DFT results

r2SCAN+rVV10//rev-vdW-DF2 gives the elementary step HCOOH* → CHOH* + O* on N(CH3)2-covered Mo(321) with 3.6 preadsorbed N(CH3)2 per nm² (in-plane cell area 1.11 nm²) (remark: not checked against measurements; an adsorbed state may be short-lived) a reaction energy (each species adsorbed separately) of -0.97 eV. r²SCAN gives interstitial Ni in α-Al2O3 (R-3c) (net spin 2 μB at charge +2 and 1 μB at charge +1) (remark: such barriers missed their lab check, and real ones can be far lower) a Marcus capture barrier (electron capture at charge +2) of 0.56 eV, a classical capture barrier from the configuration-coordinate curves (hole capture at charge +1) of 1.01 eV and a Marcus capture barrier (hole capture at charge +1) of 0.93 eV. HSE06 gives an O atom (bonded to 3 Hf at 2.07 to 2.20 Å and 1 In at 2.45 Å; 2.5 Å from the defect's centre; 0.6 Å into the amorphous HfO2 from the interface) at an O vacancy (charge 0; 2.0 Å into the amorphous HfO2 from the interface) in a stack of amorphous HfO2 on an amorphous InGa3Zn2O8 substrate (remark: one small model of the interface; this charge may be bound only by the small cell) an intrinsic-atomic-orbital (IAO) charge of O (ground state) of -0.77 e. LAK on r2SCAN geometries predicts that an O atom (bonded to 4 Zn; 2.67 Å from the defect) at interstitial H (charge -1; as H on metal; nearest metals Zn at 1.7 Å, Zn at 1.7 Å, Zn at 1.9 Å, Zn at 3.1 Å and Zn at 3.2 Å) in amorphous indium-zinc oxide (1:5 In:Zn) (remark: such values missed their lab check; a learned potential made the glass; usually not the lowest form at this charge) has a quadrupole coupling C_Q of ¹⁷O of -2.09 MHz. DD-PBE0 on HSE06 geometries gives a Nb_Hf-Sc_Hf pair in monoclinic hafnium oxide (P21/c) (charge +1, spin 1/2, about C1 symmetry, nucleus: Hf with 7 O at 2.03 to 2.23 Å, 2.15 Å from the atom with the most spin) a net spin on the atom (in its Voronoi cell) of -0.012 electrons. r²SCAN predicts that Ir_i diffusion in ruthenium monosilicide (RuSi) (Pm-3m) (remark: not checked against measurements) has a migration barrier (in all three dimensions) of 0.69 eV, a solution energy at the highest saddle (against bulk Ir) of 8.32 eV, an energy of the true interstitial above the lowest form, where it takes a host atom's site of 0.01 eV and a migration barrier as a true interstitial, never resting on a host atom's site of 0.69 eV. r²SCAN predicts that a Li_i center in zincblende gallium arsenide (F-43m) (charge +1, Td symmetry, atom: the defect's Li, with 4 As and 6 Ga as neighbours) has an on-site force constant (stiffest axis, with all other atoms held) of 3.37 eV/Å², an on-site force constant (middle axis, with all other atoms held) of 3.33 eV/Å² and an on-site force constant (softest axis, with all other atoms held) of 3.28 eV/Å². TASK predicts that an N vacancy near the interface of HfO2 on GaN(0001) (0.9 Å into the GaN from interface 2, the N face, (000-1), of GaN against HfO2, at a site bonded to 3 Ga + 1 Hf) (remark: one site in one model; one charge is only metastable; the same calculation in HSE06 missed its lab check) has a transition level above valence band of GaN (-1/-2) of 3.39 eV and a transition level above valence band of GaN (-1/-3) of 3.20 eV. r2SCAN molecular dynamics gives the recoil ejection of TiO from the surface of TiN(100) with each replaced N exchanged for 2 O, 1.4 per nm², starting from the bare surface (E_kick = 12.45 eV away from the surface along its normal, on TiO as a whole incl. bridging ligands, single run, 4 Ti-N and 4 O-Ti anchoring bonds, Ti 2.24 Å below the topmost atom, 0.71 nm² cell, 0 K) a gain in potential energy (at 8.82 fs) of 1.62 eV, a gain in potential energy (at 18.4 fs) of 3.63 eV, a gain in potential energy (at 29.06 fs) of 5.51 eV, a gain in potential energy (at 42.02 fs) of 7.34 eV, a gain in potential energy (at 60.04 fs) of 8.72 eV and a gain in potential energy (at 82.49 fs) of 9.66 eV. r²SCAN gives copper dialuminide (CuAl2) (I4/mcm) (C16 structure, uniaxial tension along [100], all other stress components relaxed) a strain energy (at 1% tensile strain) of 0.8 meV/atom, a strain energy (at 2.5% tensile strain) of 4.7 meV/atom, a strain energy (at 5% tensile strain) of 17.1 meV/atom, a strain energy (at 7.5% tensile strain) of 37.1 meV/atom, a strain energy (at 8.1% tensile strain) of 43.1 meV/atom and a strain energy (at 8.8% tensile strain) of 49.3 meV/atom. r²SCAN gives an In atom (bonded to 6 O; 2.59 Å from the defect) at interstitial H (charge -1; as a hydroxyl; nearest metals In at 2.5 Å, In at 2.6 Å, Zn at 2.6 Å, Zn at 2.7 Å and Zn at 2.7 Å) in amorphous mixed oxide of indium, gallium and zinc in the atomic proportions 3:1:2 (remark: such values missed their lab check, which had only other elements; a learned potential made the glass; metals trap two of the electrons, and in HSE06 such forms are almost never as stable as charge +1; includes a lasting rearrangement of the glass) a quadrupole coupling C_Q of ¹¹⁵In of -196 MHz and a field-gradient asymmetry η of 0.60. r²SCAN gives N on C's site next to interstitial H in 3C-SiC (F-43m) (3C polytype, charge 0, C2v symmetry, local vibrational mode: the 2nd highest of 4) a harmonic wavenumber of 1457 cm-1, a harmonic wavenumber (D in place of the defect's H) of 1068 cm-1 and a harmonic wavenumber (¹⁵N in place of ¹⁴N at the defect's N) of 1455 cm-1. r2SCAN+rVV10 gives the reaction Ge-Ge + HF → Ge-F + H-Ge of one molecule with one Ge-Ge bond in GeSe (amorphous) (IS with molecule adjacent, typical 2.55 Å Ge–Ge bond with attacked Ge (2 Se, 2 Ge) and leaving Ge (3 Se, 1 Ge, angles to the bond 105°, 115°, 132°)) (remark: a learned potential made the glass) a distance from the attacked Ge to the leaving Ge of 2.53 Å, a distance from the attacked Ge to the molecule's F of 2.60 Å, a distance from the molecule's F to the transferred H of 0.99 Å and a distance from the leaving Ge to the transferred H of 2.99 Å. RPBE ΔSCF on r2SCAN+rVV10 geometries gives a Cl atom (bonded to Si of the surface; one of 2 alike) of intact adsorbed InCl3 on bare (010) surface of NiSi (space group Pnma, b < a and b < c) (θ = 0.89 nm⁻²) (remark: not checked against measurements; the thin slab distorts; the surface is metastable, as it has a lower form; partly dissociated, with a bond stretched by over 18%; at best metastable, as a reacted form is lower) a core-level Cl 2p3/2 binding-energy shift (relative to Cl bonded to In in gaseous InCl3, after adding the adsorbate-free surface's work function) of -2.40 eV. LAK on r2SCAN geometries predicts that an O atom (bonded to 1 Ga and 3 Zn; 3.16 Å from the defect) at an O vacancy holding one H (charge +1; as H on metal; the missing O was bonded to 3 In and 1 Zn; nearest metals Zn at 1.9 Å, In at 2.1 Å, In at 2.2 Å, In at 2.8 Å and Zn at 3.0 Å) in amorphous mixed oxide of indium, gallium and zinc in the atomic proportions 5:1:3 (remark: such values missed their lab check; a learned potential made the glass) has a quadrupole coupling C_Q of ¹⁷O of 1.61 MHz. ωB97X-D3(BJ) predicts that the protonolysis reaction RhCl(CO)2(g) + HBr(g) → RhBr(CO)2(g) + HCl(g) has a Rh-Br distance (new bond in the first product) of 2.37 Å, a Rh-Br Mayer bond order (new bond in the first product) of 0.84, a Hirshfeld charge on the Rh in the first product of 0.24 e, a H-Cl distance (new bond in the second product) of 1.28 Å and a H-Cl Mayer bond order (new bond in the second product) of 0.99.